Computed values

RbPb2PBr2 (P-6m2, #187), under biaxial strain of +1% in the (0001) plane by DFT-r2SCAN → energy relative to the unstrained structure 0.973 meV/atom, average in-plane stress (tensile positive) 0.501 GPa
tungsten disulphide (P6_3/mmc, #194), under uniaxial strain of +2.4% in the [11-20] direction by MACE-MPA-0+D3(BJ) (machine-learned potential) → energy relative to the unstrained structure 7.537 meV/atom, uniaxial stress σ (positive in tension) 5.467 GPa